rhombohedral MgZn3S2Te2 (space group R3m); PBEsol; lowest optical phonon at the zone centre (negative if imaginary) 26.95 cm⁻¹; mean lattice thermal conductivity at 300 K 4.395 W/(m K); lattice thermal conductivity across the c axis at 300 K 5.186 W/(m K); mean lattice thermal conductivity at 300 K with a single isotope of each element 4.515 W/(m K)
rhombohedral Ti4N3 (space group R-3m); SOGGA; density of states within about 0.2 eV of the Fermi level 0.578 states/eV per atom
tetragonal K2MgGeSe4 (space group I-42m), +1.2% biaxial strain in the (110) plane; PBEsol; static dielectric constant 9
monoclinic Rb2MgThSe4 (space group P2/m); PET-OMat-S (machine-learned potential); volume 31 Å³/atom
tetragonal Rh5Co (space group P4/mmm); vdW-DF2; net magnetic moment 0.0 μB/atom
W2TiMoS8 (space group Pmm2); r²SCAN+rVV10; formation energy -1.1 eV/atom
orthorhombic TaPt (space group Pmma); PBEsol; volume 16 Å³/atom
monoclinic ordered Sn0.5Ge0.5Se2 (space group C2/m), +1.5% biaxial strain in the (100) plane; r²SCAN+D3(BJ); longest distance from Se to its first shell of neighbours 2.714 Å; strain normal to the (100) plane -1.393 %